Relaxed structures from a DFT study of Si on In's site at the In core of the perfect 60° dislocation in InP (F-43m)

They can include metastable forms and reference structures, such as a clean host or a free molecule. Learned potentials proposed many of the starting structures, and made any amorphous part.

The defect in the dipole's cell (In287P288Si, charge +1), relaxed in r2SCAN:
576
Lattice="19.6787 -20.5315 -0.9592 23.5939 20.5315 0.4259 0 0 16.707" pbc="T T T"
P 25.801 -0.458 -0.323
P 23.95 -3.835 -0.058
In 19.054 -2.974 -0.067
In 26.361 -2.981 -0.057
P 16.714 -3.88 0.039
P 21.721 -7.248 0.124
P 29.092 -7.181 0.136
In 24.126 -6.399 0.092
P 31.579 -3.566 0.086
P 21.505 -17.531 0.213
In 23.966 -16.654 0.204
P 24.133 -14.085 0.224
In 26.58 -13.253 0.229
P 26.641 -10.663 0.192
In 21.781 -9.81 0.2
In 29.076 -9.801 0.218
In 16.908 -6.418 0.207
In 31.517 -6.232 0.194
P 11.417 -0.627 0.238
In 16.799 -16.676 0.273
P 16.944 -14.124 0.339
In 19.342 -13.236 0.263
P 19.381 -10.68 0.261
In 14.621 -9.849 0.397
P 14.551 -7.32 0.408
In 34.192 -2.908 0.405
P 12.239 -10.718 0.535
In 12.062 -3.08 0.453
In 9.828 -6.61 0.642
P 42.114 -0.461 0.592
In 37.434 0.44 0.632
P 34.94 -0.416 0.693
P 7.412 -7.326 0.767
P 9.802 -4.124 0.803
P 37.985 2.955 0.772
In 5.353 -2.929 0.932
In 33.471 4.064 0.938
In 35.85 7.299 0.889
P 33.422 6.562 0.999
P 6.03 -0.443 1.142
In 1.301 0.469 1.109
P 31.08 3.114 1.12
In 31.019 10.693 1.108
In 8.565 0.388 1.164
P 9.208 2.902 1.194
In 28.657 7.356 1.182
P 28.623 9.876 1.212
In 11.791 3.607 1.276
P 11.771 6.256 1.254
P 26.307 6.441 1.308
In 14.185 7.208 1.319
P 14.207 9.826 1.256
P 21.484 9.817 1.343
In 16.643 10.672 1.325
In 23.88 10.7 1.31
P 16.724 13.258 1.328
P 23.95 13.255 1.347
In 26.344 14.156 1.299
P 16.855 2.956 1.441
In 26.429 3.906 1.355
P 19.113 6.392 1.381
In 21.513 7.257 1.37
In 19.171 14.094 1.368
P 19.395 16.657 1.437
P 26.54 16.704 1.395
In 21.854 17.549 1.441
P 14.923 -0.555 1.466
P 24.105 2.967 1.469
In 19.259 3.827 1.471
In 17.264 0.405 1.629
P 22.177 -0.458 1.723
P 29.577 -0.232 1.712
In 24.535 0.439 1.714
Si 31.349 1.063 1.845
P 20.29 -3.845 2.041
In 22.671 -2.985 2.002
P 27.743 -3.719 2.068
In 15.503 -3.003 2.109
In 30.207 -2.849 2.14
P 25.403 -7.207 2.191
In 20.491 -6.397 2.205
In 27.829 -6.33 2.206
In 20.347 -16.654 2.305
P 20.522 -14.094 2.345
In 22.941 -13.22 2.312
P 30.276 -10.721 2.317
P 23.001 -10.65 2.289
In 25.424 -9.793 2.272
P 18.113 -7.274 2.295
P 32.731 -7.162 2.304
P 17.922 -17.569 2.351
In 15.795 -13.237 2.436
In 18.188 -9.821 2.352
P 15.804 -10.699 2.473
In 13.365 -6.476 2.509
In 35.203 -6.388 2.453
P 13.223 -3.956 2.519
P 35.381 -3.806 2.507
In 11.054 -9.903 2.641
In 37.9 -2.996 2.569
P 11.017 -7.398 2.712
P 38.521 -0.483 2.71
In 40.986 0.436 2.685
In 33.878 0.722 2.727
In 6.286 -6.435 2.874
In 8.774 -3.17 2.92
In 36.932 3.913 2.871
P 6.371 -3.902 3.001
P 34.517 3.157 3.019
P 36.996 6.439 2.964
In 32.27 7.384 3.115
P 2.432 -0.424 3.192
In 4.905 0.467 3.225
P 5.47 2.997 3.25
P 29.882 6.549 3.248
P 32.221 9.891 3.179
P 9.521 -0.728 3.284
In 7.983 3.799 3.277
In 29.893 4.046 3.279
P 8.1 6.386 3.281
In 10.566 7.186 3.33
In 13.004 10.741 3.33
In 27.445 10.732 3.311
In 13.557 0.259 3.429
P 13.135 2.842 3.387
P 15.449 6.37 3.424
In 25.105 7.294 3.403
P 17.86 9.812 3.419
P 25.067 9.839 3.392
In 20.279 10.669 3.433
P 27.482 13.267 3.374
In 22.778 14.117 3.443
P 27.626 3.029 3.454
In 15.55 3.782 3.498
In 22.89 3.85 3.546
P 22.732 6.402 3.462
In 17.87 7.235 3.461
P 20.362 13.234 3.453
P 23.005 16.672 3.52
In 25.427 17.592 3.495
P 20.516 2.97 3.578
P 18.548 -0.455 3.76
P 25.823 -0.455 3.812
In 20.918 0.428 3.773
In 28.131 0.556 3.81
P 23.954 -3.832 4.113
In 19.056 -2.972 4.108
In 26.366 -2.979 4.125
P 16.715 -3.878 4.215
P 21.722 -7.246 4.298
P 29.092 -7.179 4.313
In 24.127 -6.397 4.266
P 31.588 -3.571 4.288
P 21.505 -17.531 4.387
In 16.792 -16.678 4.444
In 23.966 -16.653 4.379
P 24.133 -14.085 4.399
In 26.58 -13.253 4.403
In 19.34 -13.236 4.437
P 19.38 -10.68 4.436
P 26.642 -10.663 4.367
In 21.781 -9.809 4.374
In 29.076 -9.801 4.39
In 16.911 -6.415 4.383
In 31.52 -6.238 4.371
P 11.418 -0.628 4.414
P 16.941 -14.124 4.513
In 14.627 -9.842 4.574
P 14.554 -7.314 4.584
In 12.062 -3.08 4.629
In 34.192 -2.882 4.586
P 12.246 -10.707 4.713
In 9.829 -6.61 4.819
P 42.117 -0.463 4.76
P 34.837 -0.362 4.809
In 37.369 0.448 4.773
P 7.412 -7.326 4.943
P 37.976 2.953 4.946
P 9.803 -4.123 4.979
In 5.354 -2.929 5.109
In 33.444 4.08 5.142
In 35.862 7.311 5.072
P 33.442 6.58 5.188
P 6.029 -0.443 5.318
In 8.564 0.388 5.34
In 1.302 0.469 5.282
P 31.102 3.169 5.301
In 31.02 10.693 5.286
P 9.207 2.902 5.37
P 11.771 6.256 5.431
In 28.663 7.356 5.359
P 14.207 9.826 5.433
P 28.624 9.877 5.383
In 11.791 3.607 5.453
P 26.313 6.434 5.484
In 14.185 7.208 5.496
In 21.514 7.256 5.549
P 21.485 9.816 5.52
In 16.643 10.672 5.502
In 23.881 10.7 5.488
P 16.725 13.258 5.503
P 23.95 13.254 5.524
In 19.172 14.094 5.544
In 26.345 14.155 5.476
P 14.924 -0.554 5.643
P 16.856 2.956 5.618
P 24.106 2.959 5.643
In 19.26 3.827 5.647
In 26.434 3.895 5.561
P 19.114 6.392 5.558
P 19.395 16.657 5.611
P 26.541 16.703 5.572
In 21.854 17.547 5.615
In 17.264 0.405 5.806
P 22.184 -0.459 5.888
P 29.325 -0.425 5.911
In 24.549 0.43 5.872
P 20.291 -3.844 6.216
In 22.672 -2.986 6.177
P 27.684 -3.804 6.251
In 15.503 -3.002 6.285
In 30.123 -2.912 6.309
In 31.395 0.867 6.328
In 25.411 -9.818 6.449
P 25.376 -7.241 6.368
In 20.493 -6.396 6.381
In 27.797 -6.386 6.388
P 17.918 -17.57 6.522
In 20.343 -16.657 6.478
P 20.516 -14.099 6.52
In 22.935 -13.23 6.487
P 22.989 -10.663 6.465
P 30.275 -10.72 6.492
In 18.193 -9.817 6.529
P 18.115 -7.271 6.47
P 32.732 -7.161 6.484
In 15.808 -13.228 6.614
In 35.203 -6.383 6.625
P 15.81 -10.691 6.65
In 13.366 -6.473 6.686
P 13.223 -3.954 6.696
P 35.387 -3.798 6.675
In 37.904 -2.989 6.743
In 11.054 -9.9 6.818
P 38.503 -0.471 6.844
In 40.975 0.437 6.84
P 11.018 -7.395 6.889
In 34.04 0.696 7.035
In 6.287 -6.435 7.05
In 8.774 -3.17 7.096
In 36.952 3.93 7.054
P 37.014 6.454 7.144
P 6.372 -3.902 7.178
P 34.558 3.172 7.198
In 32.26 7.389 7.293
P 2.432 -0.425 7.367
In 4.905 0.467 7.401
P 5.469 2.997 7.425
In 29.909 4.066 7.383
P 29.869 6.569 7.438
P 32.221 9.896 7.359
P 9.521 -0.728 7.46
In 7.983 3.799 7.453
P 8.1 6.386 7.456
In 10.565 7.187 7.505
In 13.003 10.742 7.507
In 27.447 10.73 7.488
In 13.557 0.259 7.607
P 13.136 2.842 7.564
P 27.645 3.013 7.638
P 15.45 6.37 7.601
P 22.737 6.398 7.638
In 17.871 7.235 7.638
In 25.111 7.291 7.58
P 17.861 9.812 7.595
P 25.069 9.837 7.568
In 20.28 10.669 7.61
P 20.363 13.235 7.63
P 27.483 13.265 7.55
In 22.779 14.118 7.62
In 15.551 3.782 7.675
In 22.892 3.844 7.723
P 23.004 16.674 7.696
In 25.427 17.591 7.672
P 20.517 2.967 7.753
P 18.552 -0.455 7.934
In 20.924 0.425 7.944
P 25.751 -0.476 8.01
In 28.059 0.498 7.955
P 23.935 -3.848 8.293
In 19.056 -2.973 8.284
In 26.343 -2.994 8.302
In 24.117 -6.41 8.445
P 16.715 -3.877 8.392
P 26.64 -10.67 8.544
P 21.713 -7.254 8.476
P 29.09 -7.192 8.492
In 31.516 -6.233 8.549
P 31.575 -3.572 8.453
P 21.502 -17.532 8.561
In 16.806 -16.675 8.625
In 23.964 -16.656 8.555
P 24.131 -14.088 8.575
In 26.579 -13.258 8.581
In 19.345 -13.237 8.616
P 19.379 -10.682 8.613
In 21.778 -9.815 8.552
In 29.075 -9.809 8.569
In 16.912 -6.414 8.559
P 11.418 -0.626 8.591
P 16.949 -14.123 8.691
In 14.628 -9.84 8.75
P 14.555 -7.313 8.761
In 12.063 -3.079 8.807
In 34.2 -2.899 8.762
P 12.247 -10.705 8.89
P 42.107 -0.457 8.924
In 9.829 -6.608 8.996
In 37.471 0.44 8.973
P 7.413 -7.323 9.121
P 35.004 -0.424 9.053
P 37.999 2.959 9.127
P 9.803 -4.122 9.156
In 35.862 7.314 9.246
In 5.353 -2.929 9.285
In 33.447 4.077 9.307
P 31.091 3.19 9.447
P 33.443 6.579 9.361
P 6.028 -0.443 9.495
In 8.564 0.388 9.517
In 1.296 0.469 9.453
P 9.207 2.902 9.546
In 28.656 7.366 9.541
In 31.019 10.696 9.463
In 11.79 3.607 9.629
P 11.77 6.256 9.607
P 14.207 9.826 9.61
P 28.621 9.885 9.567
In 26.439 3.887 9.717
P 19.116 6.391 9.735
P 26.311 6.429 9.663
In 14.185 7.208 9.672
In 21.517 7.254 9.724
P 21.487 9.816 9.696
In 16.642 10.675 9.676
In 23.883 10.7 9.664
P 16.723 13.262 9.676
P 23.95 13.255 9.701
In 19.17 14.097 9.719
In 26.347 14.152 9.654
P 26.541 16.702 9.749
P 14.927 -0.553 9.82
P 16.857 2.956 9.795
P 24.105 2.961 9.824
In 19.262 3.825 9.824
P 19.396 16.662 9.786
In 21.855 17.552 9.791
In 17.269 0.405 9.982
P 22.159 -0.465 10.075
P 29.317 -0.422 10.07
In 24.516 0.429 10.064
P 20.283 -3.85 10.394
P 27.678 -3.807 10.424
In 22.663 -2.991 10.355
In 31.419 0.855 10.373
P 25.373 -7.245 10.545
In 15.504 -3.002 10.463
In 30.115 -2.902 10.475
P 22.989 -10.665 10.642
In 25.411 -9.821 10.626
P 18.111 -7.274 10.648
In 20.489 -6.4 10.559
In 27.794 -6.387 10.562
P 17.928 -17.568 10.705
In 20.35 -16.657 10.659
P 20.519 -14.099 10.699
In 22.937 -13.231 10.666
P 30.275 -10.726 10.671
In 18.191 -9.819 10.706
P 32.729 -7.164 10.659
In 15.808 -13.23 10.79
P 15.808 -10.693 10.827
In 35.201 -6.393 10.805
In 13.366 -6.473 10.863
P 13.224 -3.953 10.874
P 35.387 -3.813 10.857
In 37.905 -2.994 10.922
In 11.054 -9.899 10.994
In 41.01 0.436 11.033
P 11.019 -7.394 11.066
P 38.558 -0.487 11.053
In 6.286 -6.434 11.228
In 34.045 0.681 11.174
In 36.951 3.926 11.226
In 8.774 -3.17 11.274
P 37.014 6.45 11.317
P 6.372 -3.901 11.355
P 34.557 3.161 11.365
P 2.425 -0.422 11.542
In 29.908 4.062 11.536
In 32.261 7.388 11.461
P 32.222 9.896 11.535
P 9.522 -0.728 11.636
In 4.901 0.467 11.577
P 5.468 2.996 11.602
In 7.982 3.797 11.63
P 8.098 6.383 11.634
P 29.871 6.565 11.614
P 13.135 2.842 11.74
In 10.565 7.183 11.683
P 25.068 9.839 11.746
In 13.002 10.74 11.684
In 27.447 10.729 11.672
P 27.483 13.265 11.731
In 13.557 0.259 11.783
P 27.644 3.015 11.809
P 15.45 6.371 11.777
P 22.736 6.4 11.817
In 17.871 7.236 11.812
In 25.11 7.293 11.752
P 17.86 9.814 11.77
In 20.279 10.671 11.784
P 20.361 13.237 11.805
In 22.778 14.12 11.796
In 25.426 17.593 11.848
P 20.516 2.967 11.933
In 15.551 3.782 11.851
In 22.89 3.846 11.898
P 23.003 16.676 11.872
P 18.549 -0.456 12.118
In 20.92 0.426 12.133
In 28.065 0.502 12.112
P 25.756 -0.473 12.187
P 23.933 -3.848 12.469
In 19.055 -2.974 12.464
In 26.341 -2.994 12.473
In 24.116 -6.41 12.621
P 16.715 -3.878 12.57
P 31.573 -3.571 12.622
P 21.506 -17.531 12.743
In 23.967 -16.656 12.734
P 26.64 -10.67 12.721
In 21.777 -9.816 12.729
In 29.075 -9.809 12.746
P 21.712 -7.255 12.654
P 29.09 -7.192 12.667
In 16.911 -6.416 12.737
In 31.515 -6.233 12.723
In 16.804 -16.676 12.803
P 24.132 -14.088 12.754
In 26.579 -13.258 12.759
In 19.343 -13.238 12.793
P 19.377 -10.683 12.791
P 11.418 -0.626 12.769
P 16.946 -14.124 12.869
In 14.627 -9.842 12.927
P 14.554 -7.314 12.938
In 34.197 -2.903 12.938
In 12.062 -3.079 12.984
P 12.247 -10.707 13.065
P 42.119 -0.461 13.121
In 37.469 0.439 13.146
In 9.829 -6.609 13.172
P 34.998 -0.424 13.213
P 7.412 -7.325 13.298
P 9.803 -4.123 13.334
P 37.995 2.958 13.303
In 35.864 7.312 13.419
In 5.353 -2.928 13.462
In 33.452 4.076 13.468
P 33.445 6.576 13.53
In 1.304 0.469 13.639
P 31.097 3.176 13.606
In 31.018 10.695 13.638
P 6.028 -0.441 13.67
In 8.565 0.388 13.693
P 9.207 2.902 13.724
In 28.665 7.35 13.721
P 28.625 9.873 13.749
In 11.79 3.607 13.806
P 11.77 6.256 13.785
P 26.312 6.437 13.839
In 14.184 7.208 13.849
P 14.206 9.826 13.787
In 23.88 10.702 13.839
In 26.344 14.157 13.83
In 26.432 3.898 13.874
P 19.113 6.392 13.911
In 21.514 7.257 13.899
P 21.484 9.818 13.872
In 16.643 10.671 13.854
P 16.725 13.257 13.856
P 23.949 13.257 13.877
In 19.171 14.094 13.898
P 26.54 16.705 13.926
P 14.923 -0.555 13.997
P 16.855 2.956 13.972
P 24.106 2.962 14.002
In 19.259 3.827 14.001
P 19.396 16.658 13.966
In 21.855 17.55 13.97
P 29.312 -0.43 14.242
In 17.263 0.405 14.161
In 24.542 0.433 14.248
P 22.179 -0.459 14.261
In 22.67 -2.987 14.534
In 31.423 0.831 14.516
P 20.289 -3.846 14.573
P 27.678 -3.808 14.596
In 15.503 -3.003 14.64
In 30.115 -2.91 14.645
P 25.373 -7.243 14.721
In 20.492 -6.398 14.737
In 27.795 -6.388 14.735
In 20.347 -16.657 14.837
In 22.936 -13.23 14.843
P 22.989 -10.664 14.82
P 30.275 -10.721 14.85
In 25.41 -9.819 14.802
P 18.113 -7.273 14.826
P 32.73 -7.16 14.835
P 17.923 -17.569 14.884
P 20.517 -14.099 14.877
In 18.191 -9.82 14.884
In 15.804 -13.232 14.967
P 15.807 -10.695 15.004
In 13.365 -6.475 15.04
In 35.203 -6.392 14.983
P 35.389 -3.811 15.034
P 13.222 -3.956 15.05
In 37.906 -2.994 15.1
In 11.054 -9.902 15.17
P 11.017 -7.398 15.243
P 38.531 -0.481 15.243
In 40.993 0.435 15.217
In 34.042 0.671 15.33
In 6.286 -6.434 15.404
In 36.946 3.924 15.402
P 6.371 -3.902 15.531
In 8.774 -3.17 15.45
P 34.546 3.152 15.533
P 37.007 6.448 15.494
In 32.266 7.388 15.627
P 2.432 -0.423 15.725
In 29.895 4.039 15.672
P 32.22 9.893 15.71
P 9.521 -0.728 15.814
In 4.906 0.467 15.756
P 5.47 2.997 15.781
In 7.983 3.799 15.808
P 8.1 6.386 15.813
P 29.885 6.539 15.802
In 27.445 10.732 15.844
P 13.135 2.842 15.917
In 10.565 7.187 15.861
In 25.104 7.295 15.927
P 17.86 9.812 15.949
P 25.067 9.841 15.922
In 13.002 10.742 15.861
P 27.482 13.267 15.906
In 13.556 0.259 15.96
P 27.631 3.034 15.982
In 15.55 3.782 16.028
P 15.449 6.37 15.954
P 22.732 6.402 15.992
In 17.87 7.235 15.99
In 20.279 10.67 15.962
P 20.362 13.235 15.983
In 22.778 14.118 15.974
In 25.426 17.593 16.026
P 20.515 2.969 16.109
In 22.888 3.849 16.074
P 23.003 16.674 16.051
P 18.548 -0.456 16.293
In 20.919 0.427 16.307
In 28.1 0.543 16.279
